Calculations on MnRh [Pm-3m] with r2SCAN + spin-orbit coupling yield a Mn orbital moment for magnetization along [1 −1 −1] of 0.018 μB, a Rh orbital moment for magnetization along [1 −1 −1] of -0.006 μB, a Mn orbital moment for magnetization along [110] of 0.021 μB and a Rh orbital moment for magnetization along [110] of 0.016 μB.